1. In6Ga2Te3Se5 (space group Pm): PBE+D3(BJ) heat of formation -0.4 eV atom⁻¹
2. ZrSi5C4Ge2 (space group R3): r2SCAN heat of formation 0.0 eV atom⁻¹
3. TiSi5C6 (space group P3m1): PBE heat of formation -0.2 eV atom⁻¹
4. Pb2CGe (space group P3m1): rev-vdW-DF2 heat of formation 1.0 eV atom⁻¹
5. Ta3Ru8Al (space group R3m): PET-OMat-S (machine-learned potential) heat of formation 0.0 eV atom⁻¹
6. NbReSSe3 (space group P3m1): LDA (remark: doubtful: it includes the strain energy of another functional's geometry) heat of formation -0.6 eV atom⁻¹
7. WTaSb2 (space group P-6m2): PBE heat of formation 0.4 eV atom⁻¹
8. SnGe3Se2Te2 (space group Pm): r2SCAN (remark: doubtful: it includes the strain energy of another functional's geometry) heat of formation -0.1 eV atom⁻¹
9. Sr2HfSnO6 (space group I4/m): PBE (remark: doubtful: it includes the strain energy of another functional's geometry) heat of formation -2.8 eV atom⁻¹
10. Sn2GeSiO8 (space group Cmm2): PBEsol heat of formation -1.9 eV atom⁻¹
11. VSi5C6 (space group P3m1): PBE heat of formation -0.2 eV atom⁻¹
12. GaAlAsSb (space group R3m): PBE+D3 heat of formation -0.3 eV atom⁻¹
13. Mn21In2P6 (space group Fm-3m): PBE heat of formation -0.2 eV atom⁻¹
14. Mg2CdZn2O5 (space group Imm2): PBEsol heat of formation -1.8 eV atom⁻¹
15. Ag2SnCl6 (space group Fm-3m): PBE heat of formation -0.5 eV atom⁻¹
16. Mg2SSe (space group Ima2): PET-OMat-S (machine-learned potential) heat of formation -1.3 eV atom⁻¹
17. SrAs2V2O8 (space group R-3): PBE+U heat of formation -2.2 eV atom⁻¹
18. InScO3 (space group C2/m): rSCAN heat of formation -2.8 eV atom⁻¹
19. ScTi6Nb (space group P-6m2): MACE-MPA-0 (machine-learned potential) heat of formation 0.1 eV atom⁻¹
20. TiIn (space group P4/mmm): PBEsol (remark: doubtful: it includes the strain energy of another functional's geometry) heat of formation -0.2 eV atom⁻¹
21. Ba2SnTiO6 (space group Amm2): MS2 (remark: doubtful: it includes the strain energy of another functional's geometry) heat of formation -2.9 eV atom⁻¹
22. NbPtS4 (space group P2/m): PET-OMat-S (machine-learned potential) (remark: doubtful: it includes the strain energy of another functional's geometry) heat of formation -0.5 eV atom⁻¹
23. In2AlP3 (space group P-3m1): LDA heat of formation -0.1 eV atom⁻¹
24. PbHfO3 (space group Imma): r2SCAN heat of formation -2.9 eV atom⁻¹
25. perovskite CsCdF3: PBEsol heat of formation -2.5 eV atom⁻¹
26. HfNbPtSe6 (space group P3m1): PBE (remark: doubtful: it includes the strain energy of another functional's geometry) heat of formation -0.8 eV atom⁻¹
27. In2YAlN4 (space group P3m1): SevenNet-0 (machine-learned potential) heat of formation -0.6 eV atom⁻¹
28. sulvanite Cu3TaS4: PBE heat of formation -0.6 eV atom⁻¹
29. La2Ta2O9 (space group C2/m): MACE-MPA-0 (machine-learned potential) heat of formation -3.1 eV atom⁻¹
30. ZnSnO2 (space group P4mm): LDA heat of formation -1.2 eV atom⁻¹
31. Li2AgH3 (space group C2/m): PBE heat of formation -0.2 eV atom⁻¹
32. YRu3Al2 (space group P6/mmm): PBEsol heat of formation -0.3 eV atom⁻¹